{"formula": "polar o-phase (Pca21) Hf0.5Zr0.5O2 (011) film with 8 layers of metal ions and vacuum on both sides", "case": "polar axis along c, alternating Hf and Zr planes, 4 H2O adsorbed per 37 Å² surface cell on each side", "xc": "r2SCAN+rVV10", "remark": "not checked against measurements", "change from the bulk in the spacing between cation layers 7 and 8 (counted from the polarization's positive face) [%]": 0.7}